MnPt4CoNi3 (Imm2) (+3% biaxial strain in the (001) plane) was studied in r2SCAN, where its density of states N(E) averaged over approximately EF ± 0.2 eV equals 0.784 states/eV per atom, its spin polarization near the Fermi level equals -33.98 %, its largest on-site spin moment equals 3.952 μB, its strain energy Es equals 25.32 meV atom⁻¹ and its mean biaxial stress (tension positive) equals 9.708 GPa.
MnP-type IrSi (Pnma) was studied in HSE06, where its density of states N(E) averaged over approximately EF ± 0.2 eV equals 0.256 states/eV per atom.
Co2TaAl (P4/mmm) was studied in LDA, where its density of states N(E) averaged over approximately EF ± 0.2 eV equals 0.718 states/eV per atom and its Fermi velocity averaged over the Fermi surface equals 3.767 10⁵ m/s.
TiPbSe (P4/nmm) (fixed TiGeSe cell) was studied in BEEF-vdW, where its density of states N(E) averaged over approximately EF ± 0.2 eV equals 0.487 states/eV per atom.
Within r2SCAN+D3(BJ)-ATM, K2AgAuTe2 (P-6m2) is found to have a density of states N(E) averaged over approximately EF ± 0.2 eV of 0.027 states/eV per atom.
Within LDA, CaRhBr6 (R-3) is found to have a density of states N(E) averaged over approximately EF ± 0.2 eV of 0.774 states/eV per atom.
Sc5Bi4Te (I4/mmm) (fixed Sc5Bi4Se cell) was studied in BEEF-vdW, where its density of states N(E) averaged over approximately EF ± 0.2 eV equals 0.334 states/eV per atom.
Within MS-PBEl, La3Mn2N3P2 (I4/mmm) is found to have a density of states N(E) averaged over approximately EF ± 0.2 eV of 0.143 states/eV per atom, a spin polarization near the Fermi level of 28.83 % and a largest on-site spin moment of 1.890 μB.